Calculated properties

At the HISS level, hydrogen interstitial (H_i) in low-density amorphous InGaZnO4, density 5.24 g/cc (structure 5, 168 atoms per cell, E_F = E_C, μ = ½E(H2)) (remark: a learned potential made the glass; not checked against measurements) shows a formation energy at the most stable site (charge +1) of -0.61 eV, a formation energy at the most stable site (charge -1, counting only the hydride at -1) of 0.17 eV and a formation energy at the most stable site (charge -1, as a hydroxyl beside two trapped electrons) of -0.49 eV.
According to harmonic transition-state theory on RPBE//rev-vdW-DF2, the surface reaction CH3CHC(C)O(ads) + O(ads) → CH2CHC(C)O(ads) + OH(ads) on Ru(10-15) has a log10 of the forward rate constant in s⁻¹ (200 °C, per site at unit coverages) of -6.7, a log10 of the forward rate constant in s⁻¹ (300 °C, per site at unit coverages) of -3.3, a log10 of the forward rate constant in s⁻¹ (400 °C, per site at unit coverages) of -1.0 and a log10 of the backward rate constant in s⁻¹ (300 °C, per site at unit coverages) of -1.2.